With ωB97M-V/C-PCM//B3LYP-D4 with no outer waters, we obtain for the aqueous equilibrium [Zn(SO4)(H2O)5] + SO4²⁻ ⇌ [Zn(SO4)2(H2O)4]²⁻ + H2O (ligand, in any protonation state: sulfate) (remark: the same calculation in ωB97M-V/SMD missed its lab check) a log10 of the binding constant at 25 °C of 11.8.

With scalar-relativistic MP2, we obtain for an isolated pair of neutral Al and Br atoms (lowest electronic state found, spin-unrestricted) (remark: unlike r2SCAN's) a net number of unpaired spins (0.45 Å apart) of 2 and a net number of unpaired spins (0.5 Å apart) of 2.

Calculations on Al at the Si position (Al_Si) in sinoite (disilicon dinitride oxide) (charge 0, spin 1/2, about C1 symmetry, nucleus: N with 3 Si at 1.71 to 1.73 Å, 2.77 Å from the atom with the most spin) with HSE yield a net p spin on the atom (in its PAW sphere) of 0.028 electrons.

With r²SCAN, we obtain for Mg on Zn's site next to Mg on Zn's site in wurtzite ZnO (space group P63mc) (charge 0, atom: Mg with 4 O at 1.96 Å, part of the defect) a Bader charge of Mg (ground state) of 1.66 e.

Calculations on HfCl4/Ge(100)-(2×1) with OH and H on opposite ends of each dimer and every OH on the same side of the row (molecular adsorption, coverage 0.78 nm⁻²) with ωB97M-V//r2SCAN+rVV10 (remark: not checked against measurements; at best metastable, as a reacted form is lower in r2SCAN+rVV10) yield an adsorption energy (negative if bound) of -1.87 eV.

Calculations on the etch step (*Si)2SiCl2 → the surface without it + SiCl2(g) (SiCl2 leaving; once the site has reacted with 1 HCl) on mono-H-terminated Si(100)-(2×1) (one H bonded to each dimer atom) (1.18 nm² surface cell) with RPBE//r2SCAN+rVV10 (remark: not checked against measurements) yield a reaction energy (to the adsorbed products, before desorption) of 2.11 eV.

Calculations on an In atom (bonded to 5 O at 2.03 to 2.32 Å) in low-density amorphous InGaZnO4 (4.75 g/cm³) (defect-free, melt-quenched sample 4) with LAK on r2SCAN geometries (remark: such values missed their lab check, which had only other elements; a learned potential made the glass) yield a quadrupole coupling C_Q of ¹¹⁵In of 281 MHz.

With transition-state theory on r2SCAN+rVV10, we obtain for HfCl4 adsorbed on a full inhibitor layer of aniline (bound by aniline → C6H6N* + H*; 1.4 per nm²) on amorphous SiO2 after drying, with exposed, strained Si and a free OH coverage of 1.4 per nm² (supercell area 1.45 nm², p_gas = 10 Pa) (remark: not checked against measurements; one patch of a glass that a learned potential made; the slab has a lower form; with estimated vibrations) a log10 of the equilibrium fractional coverage by the intact molecule, ignoring reactions (250 °C) of -2.4.

Calculations on the reaction Si-O + HF → Si-F + H-O of one molecule with one Si-O bond in P2O5-SiO2 glass with an atomic ratio Si:P of 8:1 (model composition Si32P4O74) (one site chosen for a low-lying TS, d(Si–O) = 1.63 Å, ∠Si–O–Si = 127°, 4 O on the attacked Si, 2 Si on the leaving O) with r2SCAN+rVV10 (remark: barely checked against measurements; the glass is a bond-switching model; probably about 0.2 eV too low, to judge by coupled cluster on molecules) yield a transition-state energy (relative to the free gas and the empty glass) of 0.42 eV and an activation barrier (from the molecule's lowest state beside the bond) of 0.88 eV.

Calculations on a Zn atom (bonded to 4 O; 3.48 Å from the defect) at interstitial H (charge +1; as a hydroxyl; nearest metals Zn at 2.5 Å, In at 2.5 Å, In at 2.6 Å, Ga at 2.7 Å and In at 3.1 Å) in amorphous In-Ga-Zn-O (In:Ga:Zn = 2:1:1) with r²SCAN (remark: such values missed their lab check; a learned potential made the glass) yield a quadrupole coupling C_Q of ⁶⁷Zn of -24.5 MHz and a field-gradient asymmetry η of 0.86.

With r2SCAN+rVV10, we obtain for the band of the Si-N stretch of NH2 bonded to Si (mixed with the motion of the slab's own bonds; 3 modes per cell) at the reacting site before the step N-H* + Hf(NMe2)4 → N-Hf(NMe2)3* + HNMe2 on β-Si3N4(0001) with 6.0 NH2 and 6.0 NH per nm² (1.5 nm² cell) (remark: not checked against measurements) an infrared intensity (per cell, field normal to the surface) of 62 km/mol.

Calculations on wurtzite AlN with Ga on 16.7% of the cation sites and Gd on 16.7% of the cation sites (stress-free, one quasi-random Al32Ga8Gd8N48 cell, single domain) with DFT-LDA (remark: not checked against measurements) yield a piezoelectric constant e33 of 1.64 C/m², a piezoelectric constant e31 of -0.65 C/m², a piezoelectric constant e15 of -0.43 C/m² and a piezoelectric constant e31,f of a clamped film of -1.30 C/m².